Computed values

Zr substituting for Hf paired with the O self-interstitial in monoclinic hafnium oxide [P2$_1$/c] (charge -1, spin 1/2, about C1 symmetry, nucleus: Hf with 7 O at 2.05 to 2.24 Å, 3.18 Å from the atom with the most spin) was studied in HSE06 (remark: this charge is never the stable one; the isotropic part lacks core polarization), where its ¹⁷⁷Hf isotropic hyperfine parameter a$_{iso}$ equals -10.8 MHz and its dipolar ¹⁷⁷Hf hyperfine coupling constant T (A∥ = a$_{iso}$ + 2T) equals -0.39 MHz.
Within DD-PBE0 on HSE06 geometries, La on Zr's site next to Ti on Hf's site in HfZrO4 [Pc] (polar orthorhombic phase, Hf and Zr in alternate (001) planes, charge 0, spin 1/2, about C1 symmetry, nucleus: Hf with 7 O at 2.01 to 2.32 Å, 2.14 Å from the atom with the most spin) (remark: a lower, rearranged state exists; the isotropic part lacks core polarization) is found to have a ¹⁷⁷Hf isotropic hyperfine parameter a$_{iso}$ of -3.41 MHz and a dipolar ¹⁷⁷Hf hyperfine coupling constant T (A∥ = a$_{iso}$ + 2T) of 2.31 MHz.
F substituting for O paired with N substituting for O in hafnium silicate [I4$_1$/amd] (charge +1, spin 1/2, about Cs symmetry, nucleus: Hf with 6 O at 2.05 to 2.24 Å, 1 N at 2.19 Å and 1 F at 2.61 Å, 2.19 Å from the atom with the most spin) was studied in DD-PBE0 on HSE06 geometries (remark: the isotropic part lacks core polarization), where its ¹⁷⁷Hf isotropic hyperfine parameter a$_{iso}$ equals -24.5 MHz and its dipolar ¹⁷⁷Hf hyperfine coupling constant T (A∥ = a$_{iso}$ + 2T) equals -1.32 MHz.